Computed values

Compound; Space group; Case; Method; Remark; Result; experimental value
Pb3Ga3Ge2SbO14; P321; -; DFT-HSE06; -; "theoretical widest gap near the Fermi level 3.888 eV; theoretical gap between filled and empty levels 3.888 eV"; -
geikielite (TiMgO3); -; -; r2SCAN0; -; "theoretical widest gap near the Fermi level 6.420 eV; theoretical gap between filled and empty levels 6.420 eV"; band gap 3.7 eV (298 K)
antifluorite Mg2Ge; -; -; DD-r2SCANH; -; "theoretical widest gap near the Fermi level 0.690 eV; theoretical gap between filled and empty levels 0.690 eV"; band gap 0.55 eV (polycrystal, thermal gap, extrapolated to 0 K)
ZrOTe; P4/nmm, no. 129; -; HSE06+D3(BJ); -; "theoretical widest gap near the Fermi level 1.332 eV; theoretical gap between filled and empty levels 1.332 eV"; -
Ag4CdGe2S7; Cc; Br substituting for S (site 6 of 7), 1 in 14; DD-r2SCANH; -; "theoretical widest gap near the Fermi level 1.187 eV; theoretical gap between filled and empty levels 1.187 eV; net spin moment of the cell 1 μB; largest spin moment on one atom 0.250 μB"; -
MoLa6O12; R-3, no. 148; S-for-O substitution (SO) (next to 1 Mo), doped with 8.33% sulfur; DFT-r2SCAN; -; "theoretical widest gap near the Fermi level 2.195 eV; theoretical gap between filled and empty levels 2.195 eV"; -
MgHfTi2O7; C2; -; GW (G0W0@PBEsol); -; "theoretical widest gap near the Fermi level 6.199 eV; theoretical gap between filled and empty levels 6.199 eV"; -
LiMnSb; P4/nmm; Sn substituting for Sb, 1 in 8; DFT-HSE06; -; "theoretical widest gap near the Fermi level 0.738 eV; theoretical gap between filled and empty levels 0.000 eV"; -
ilmenite SnCdO3; -; Zr-for-Cd substitution (ZrCd), 1-in-8 replacement; DFT-HSE06; -; "theoretical widest gap near the Fermi level 2.376 eV; theoretical gap between filled and empty levels 0.000 eV"; undoped SnCdO3 (ilmenite, R-3): band gap 3.07 eV
Al3Ga4InSe8; P3m1, no. 156; -; DD-RSH-CAM; -; "theoretical widest gap near the Fermi level 2.162 eV; theoretical gap between filled and empty levels 2.162 eV"; -
Al5InAs3Sb3; P3m1, no. 156; -; DFT-HSE06; -; "theoretical widest gap near the Fermi level 1.006 eV; theoretical gap between filled and empty levels 1.006 eV"; -
Cd3ZnSe2Te2; Pm; Cu substituting for Cd (site 2 of 3), 1 in 12; DFT-PBEsol; -; "theoretical widest gap near the Fermi level 0.458 eV; theoretical gap between filled and empty levels 0.000 eV"; -
V3BaO8; P2_1/m, no. 11; Cl-for-O substitution (Cl_O) (site 6 of 6), doped with 3.12% chlorine; r2SCAN+D3(BJ)-ATM; doubtful; theoretical widest gap near the Fermi level 1.418 eV; -
scheelite-type MoSrO4; -; Co-for-Mo substitution (CoMo), 1-in-8 replacement; DFT-HSE06; doubtful; theoretical widest gap near the Fermi level 1.481 eV; -
FePS; P2_1/c, no. 14; Si-for-P substitution (SiP), doped with 6.25% silicon; DFT-HSE06; -; "theoretical widest gap near the Fermi level 0.910 eV; theoretical gap between filled and empty levels 0.000 eV"; undoped FePS (arsenopyrite type, P21/c): band gap 0.25 eV (ceramic, thermal gap, from data above 500 K, resistivity versus temperature)
In2Al6AsSb7; P3m1; -; HISS; -; "theoretical widest gap near the Fermi level 0.821 eV; theoretical gap between filled and empty levels 0.821 eV"; -
CoBaP2O7; P-1, no. 2; -; DFT-PBEsol; doubtful; theoretical widest gap near the Fermi level 0.828 eV; -
ZnCd3Mg2Se6; Cm, no. 8; neutral Mg vacancy (VMg) (site 2 of 2), 36-atom simulation cell; DFT-PBEsol; doubtful: the moment doesn't fit the electron count, so bands are partly filled on this k-mesh; "theoretical widest gap near the Fermi level 1.158 eV; theoretical gap between filled and empty levels 0.000 eV"; -
BiYK2S4; P2/m, no. 10; neutral K vacancy (VK) (site 1 of 2), 32-atom simulation cell; DFT-HSE06; -; "theoretical widest gap near the Fermi level 2.727 eV; theoretical gap between filled and empty levels 0.000 eV"; -
Al5InAs6; C2, no. 5; Cd-for-In substitution (CdIn), 1-in-4 replacement; DFT-HSE06; -; "theoretical widest gap near the Fermi level 1.939 eV; theoretical gap between filled and empty levels 0.000 eV"; -
VAlO4; F-43m, no. 216; Se-for-O substitution (Se_O), 1-in-16 replacement; DFT-HSE06; -; "theoretical widest gap near the Fermi level 3.370 eV; theoretical gap between filled and empty levels 3.370 eV"; -
Al3InAs2Sb2; Cmm2, no. 35; neutral Sb on the In site (SbIn), 32-atom simulation cell; DFT-r2SCAN; -; "theoretical widest gap near the Fermi level 0.321 eV; theoretical gap between filled and empty levels 0.321 eV"; -
Al2TeSe4; I4/m, no. 87; -; SCAN; -; "theoretical widest gap near the Fermi level 1.626 eV; theoretical gap between filled and empty levels 1.626 eV"; -
In2Ga2SSe3; P3m1; neutral Se vacancy (site 5 of 6), 48-atom cell; r2SCAN+D3(BJ); -; "theoretical widest gap near the Fermi level 0.712 eV; theoretical gap between filled and empty levels 0.712 eV"; -